Computed values

We ran DD-PBE0 on HSE06 geometries on Ir on Si's site in alpha-quartz SiO2 (P3221) (charge 0, spin 3/2, about C1 symmetry, nucleus: O with 2 Si at 1.60 to 1.61 Å, 4.1 Å from the atom with the most spin) and found that its isotropic ¹⁷O hyperfine constant A_iso is -1.00 MHz, its b(¹⁷O) in A∥ = a + 2b is -0.61 MHz, its oxygen-17 quadrupole coupling constant (QCC) is -5.34 MHz and its ∫(ρ↑ − ρ↓) dV over the atom's Voronoi cell is 0.009 electrons.
When Mo on Hf's site in monoclinic HfO2 (P21/c) (charge -2, spin 1, about C1 symmetry, nucleus: O with 3 Hf at 2.07 to 2.12 Å, 2.65 Å from the atom with the most spin) is calculated with r²SCAN on HSE06 geometries (remark: this charge is never the stable one; in a test radical the isotropic part was over 25% off the all-electron value), the isotropic ¹⁷O hyperfine constant A_iso is -21.0 MHz and the b(¹⁷O) in A∥ = a + 2b is -3.02 MHz.